compound & space group & system & functional & remark & result \\
\hline
bare GaN(10-10) & - & surface Ga atom (bonded to 3 N, and to F of the adsorbate; 0.1 Å below the adsorbate-free surface's top heavy atom; Ga-N 1.89 to 1.94 Å, Ga-adsorbate F 1.92 Å) beside intact adsorbed SiF4, coverage 1.01 per nm² & r²SCAN on r²SCAN+rVV10 geometries & partly dissociated, with a bond stretched by over 18% & ground-state QTAIM charge of Ga 1.71 e; QTAIM charge of Ga in the presence of the core hole, including the hole's charge 2.03 e \\
zinc blende GaAs & F-43m & S–Si defect pair (S_As–Si_As), defect charge of 0 & r2SCAN & - & Bader partial charge q on one gallium atom lying 1.4 Å from the defect center 0.54 e; q_Bader(Ga) averaged over 2 atoms 3.1 Å from the defect center 0.49 e; q_Bader(Ga) averaged over 2 atoms 3.2 Å from the defect center 0.75 e; q_Bader(As) averaged over 2 atoms 3.4 Å from the defect center -0.66 e; Bader partial charge q on one gallium atom lying 4.2 Å from the defect center 0.50 e; Bader partial charge q on one gallium atom lying 4.3 Å from the defect center 0.76 e \\